DFT results

| Crystal | Symmetry | Method | Maximum local magnetic moment [μ_B] | Volume magnetization μ0M [T] | Magnitude of the spin polarization at the Fermi level [%] |
|---|---|---|---|---|---|
| K3NaSn | I-43m | r2SCAN meta-GGA | 0.06 | 0.00 | 0.00 |